α-cristobalite SiO2(101) with 4.9 single silanols per nm², band of the Si-O stretch of O bonded to Hf and Si (mixed with the Hf-O stretch of O bonded to Hf and Si; one mode per cell) at the reacting site after the step O-HfI3* + H → O-HfI2* + HI (earlier: HfI4 binds at O-H and loses I as HI), 1.6 nm² cell by r2SCAN+rVV10 (remark: the product may have lower forms) -> average interatomic distance in the bonds that stretch 1.611 Å, Cartesian force constant of the bonded pair projected onto the bond axis 25.0 eV/Å², contribution of the assigned motion to the band 58 %